- Pb2S3SeSn2 (R-3m): LAK calculated band-gap energy 0.38 eV
- Pd8Ti (I4/mmm), neutral vacancy on the palladium sublattice (next to 10 Pd and 2 Ti), 27-atom cell, Pd-rich: SG4 (remark: doubtful: it includes the strain energy of another functional's geometry) ΔE_f 1.93 eV
- wurtzite-derived Mg2SbN3 (Cmc21), (110) surface, 5.1 Å film: PBEsol+D3(BJ) ionisation energy 5.02 eV
- BiLi9Sb2(001) surface (Immm), 20.8 Å film: TASK ionisation energy 3.74 eV
- Mg2PtGaO6 (R3), Ge substituting for Ga, 1 in 4: HSE N(E) within ~0.4 eV of E_F 0.287 states/eV per atom
- BiO6Ru2 (P-31m): GGA-PBEsol N(E) within ~0.4 eV of E_F 0.766 states/eV per atom
- AuLa5Sn2(010) surface (Pbam), 12.8 Å film: WC calculated band-gap energy 0.00 eV
- MgO4Ru, (001)-oriented film, about 10 Å thick (on the ordered crystal's own axes): BLYP (remark: doubtful: the cells may be in different spin or electronic states, so their differences needn't come from the stated change) N(E) within ~0.2 eV of E_F 0.668 states/eV per atom
- AlPd5Zn2(100) surface (I4/mmm), 10.0 Å film: HSE work function Φ 4.42 eV
- SiO2 (silicon dioxide) (P6322), substitutional iron impurity at the silicon site, 1 in 12: GGA-PBEsol substitution energy E_sub 6.89 eV
- Sc5CoAg4 (P4/mmm), (110) surface, 9.2 Å film: BEEF-vdW magnetization M 0.01 μ_B/atom
- Ga5N2P2Sb(11-20) surface (R3m), 3.6 Å film: r²SCAN electron affinity (EA) 3.40 eV
- AgFRaS (P4/nmm), substitutional zinc impurity at the silver site, 1 in 8: HSE (remark: doubtful: it includes the strain energy of another functional's geometry) substitution energy E_sub 0.81 eV
- LaSc3Zn4 (P4/mmm), substitutional hafnium impurity at the scandium site (site 2 of 3), 1 in 12: GGA-PBEsol N(E) within ~0.4 eV of E_F 0.923 states/eV per atom
- orthorhombic gadolinium aluminate: HSE maximum spin magnetic moment on a single atom 6.934 μB; vs expt.: ordered moment = 6.1 μB (for Gd, below 0.83 of the Néel temperature, neutron diffraction)
- Ba3I2Si(010) surface (Fddd), 3.5 Å film: r²SCAN surface energy γ 0.33 J m-2